Simulation summary

cubic Ni7Si [Fm-3m] was studied in DFT (r2SCAN), where its density equals 8.68 g/cm³, its energy above competing phases equals 20 meV/atom, its cohesive energy equals 4.85 eV/atom and its states at Fermi level equals 0.85 per eV per atom. Within DFT (r2SCAN), cubic NbMnCo2 [Fm-3m] is found to have a density of 8.32 g/cm³, an energy above competing phases of -70 meV/atom, a cohesive energy of 4.99 eV/atom and a states at Fermi level of 0.48 per eV per atom. tetragonal lithium aluminum disulfide (LiAlS2) [I-42d] was studied in DFT (r2SCAN), where its density equals 2.06 g/cm³, its energy above competing phases equals -87 meV/atom and its cohesive energy equals 4.24 eV/atom. triclinic Lu17Al6TaO36 [P1] was studied in DFT (r2SCAN), where its density equals 8.77 g/cm³ and its cohesive energy equals 7.04 eV/atom. monoclinic La4GaI5 [C2/m] was studied in r²SCAN+rVV10, where its density equals 5.42 g/cm³, its energy above competing phases equals 11 meV/atom, its cohesive energy equals 4.15 eV/atom and its states at Fermi level equals 0.54 per eV per atom. Within DFT (r2SCAN), orthorhombic La6Co2Ag [Immm] is found to have a density of 6.87 g/cm³, an energy above competing phases of 27 meV/atom, a cohesive energy of 4.07 eV/atom and a states at Fermi level of 0.79 per eV per atom. Within DFT (r2SCAN), tetragonal ZrVN [P4/nmm] is found to have a density of 6.78 g/cm³, an energy above competing phases of -54 meV/atom, a cohesive energy of 6.41 eV/atom and a states at Fermi level of 0.35 per eV per atom. Within r²SCAN+rVV10, monoclinic zinc diazide (Zn(N3)2) [P21/c] is found to have a density of 2.66 g/cm³, an energy above competing phases of 405 meV/atom and a cohesive energy of 4.00 eV/atom.